According to TASK, B2 RuAl in Pm-3m (remark: not checked against measurements) has a spin-summed Fermi surface area of 55.1 Å⁻², an average carrier speed at the Fermi level of 7.78 ×10⁵ m/s and an electronic density of states at the Fermi energy, N(E_F) of 0.734 states/(eV atom).
According to TASK, YRh2Si2 in I4/mmm, #139 (remark: not checked against measurements) has a spin-summed Fermi surface area of 20.2 Å⁻², an average carrier speed at the Fermi level of 6.14 ×10⁵ m/s and an electronic density of states at the Fermi energy, N(E_F) of 0.459 states/(eV atom).
According to DFT-r2SCAN, Ti3B4 in Immm, #71 (remark: not checked against measurements) has a spin-summed Fermi surface area of 21.8 Å⁻², an average carrier speed at the Fermi level of 4.77 ×10⁵ m/s and an electronic density of states at the Fermi energy, N(E_F) of 0.297 states/(eV atom).
At the DFT-HSE06 level, D022 Al3Ta (Strukturbericht D0_22) (remark: not checked against measurements) shows a spin-summed Fermi surface area of 4.26 Å⁻², an average carrier speed at the Fermi level of 5.69 ×10⁵ m/s and an electronic density of states at the Fermi energy, N(E_F) of 0.116 states/(eV atom).
According to r²SCAN+SOC, C40 TaSi2 in P6222, #180 (remark: not checked against measurements) has a spin-summed Fermi surface area of 15.2 Å⁻², an average carrier speed at the Fermi level of 5.30 ×10⁵ m/s and an electronic density of states at the Fermi energy, N(E_F) of 0.312 states/(eV atom).
According to TASK, Li2PdIn in F-43m, #216 (remark: not checked against measurements) has a spin-summed Fermi surface area of 33.5 Å⁻², an average carrier speed at the Fermi level of 10.7 ×10⁵ m/s and an electronic density of states at the Fermi energy, N(E_F) of 0.327 states/(eV atom).
At the TASK level, hexagonal VB2 (remark: not checked against measurements) shows a spin-summed Fermi surface area of 41.4 Å⁻², an average carrier speed at the Fermi level of 5.86 ×10⁵ m/s and an electronic density of states at the Fermi energy, N(E_F) of 0.384 states/(eV atom).
At the r²SCAN+SOC level, Pd2Be in I4/mmm, #139 (remark: not checked against measurements) shows a spin-summed Fermi surface area of 33.4 Å⁻², an average carrier speed at the Fermi level of 9.39 ×10⁵ m/s and an electronic density of states at the Fermi energy, N(E_F) of 0.294 states/(eV atom).
At the DFT-PBEsol level, cubic Laves phase CuBe2 (remark: not checked against measurements) shows a spin-summed Fermi surface area of 23.0 Å⁻², an average carrier speed at the Fermi level of 8.96 ×10⁵ m/s and an electronic density of states at the Fermi energy, N(E_F) of 0.145 states/(eV atom).
According to RPBE, TaMoN in P4/nmm (remark: not checked against measurements; the lattice has imaginary phonons at 295 K in one or more functionals) has a spin-summed Fermi surface area of 23.0 Å⁻², an average carrier speed at the Fermi level of 7.90 ×10⁵ m/s and an electronic density of states at the Fermi energy, N(E_F) of 0.245 states/(eV atom).
At the DFT-HSE06 level, L12 HfRh3 (remark: not checked against measurements) shows a spin-summed Fermi surface area of 37.9 Å⁻², an average carrier speed at the Fermi level of 7.02 ×10⁵ m/s and an electronic density of states at the Fermi energy, N(E_F) of 0.576 states/(eV atom).
At the LAK level, delta-Pd2Al3 in P-3m1, #164 (remark: not checked against measurements) shows a spin-summed Fermi surface area of 20.6 Å⁻², an average carrier speed at the Fermi level of 10.6 ×10⁵ m/s and an electronic density of states at the Fermi energy, N(E_F) of 0.213 states/(eV atom).
According to TASK, PtCu3 in Pm-3m, #221 (remark: not checked against measurements) has a spin-summed Fermi surface area of 35.1 Å⁻², an average carrier speed at the Fermi level of 9.04 ×10⁵ m/s and an electronic density of states at the Fermi energy, N(E_F) of 0.369 states/(eV atom).
At the TASK level, L12 TiRh3 (remark: not checked against measurements) shows a spin-summed Fermi surface area of 44.1 Å⁻², an average carrier speed at the Fermi level of 5.76 ×10⁵ m/s and an electronic density of states at the Fermi energy, N(E_F) of 0.829 states/(eV atom).
According to r²SCAN+SOC, beta1-Cu3Al (remark: not checked against measurements; the lattice has imaginary phonons at 295 K in one or more functionals) has a spin-summed Fermi surface area of 42.6 Å⁻², an average carrier speed at the Fermi level of 12.5 ×10⁵ m/s and an electronic density of states at the Fermi energy, N(E_F) of 0.256 states/(eV atom).
At the LAK level, Sc2RuIn in P4/mmm, #123 (remark: not checked against measurements) shows a spin-summed Fermi surface area of 16.4 Å⁻², an average carrier speed at the Fermi level of 7.10 ×10⁵ m/s and an electronic density of states at the Fermi energy, N(E_F) of 0.291 states/(eV atom).